At the r2SCAN meta-GGA level, GaAg2Te3 (space group Cc) shows a specific surface energy of the easiest face in its most favourable termination of 0.20 J/m² and a work function Φ for the most stable facet and termination of 5.13 eV.
At the r2SCAN+rVV10 level, Y3N2 (space group R-3m) shows a specific surface energy of the easiest face in its most favourable termination of 1.17 J/m² and a work function Φ for the most stable facet and termination of 3.62 eV.